First-principles data

Task: estimate the ωB97M-V//ωB97X-D3(BJ) result for gaseous YCl3(PMe3) (name: trichloro(trimethylphosphine)yttrium).
Answer: P 3p share of the orbital emptied by vertical ionization 46 %, Cl 3p share of the orbital emptied by vertical ionization 16 %, C 2p share of the orbital emptied by vertical ionization 10 %, Y 4d share of the orbital emptied by vertical ionization 9 %, H 1s share of the orbital emptied by vertical ionization 8 % and P 3s share of the orbital emptied by vertical ionization 5 %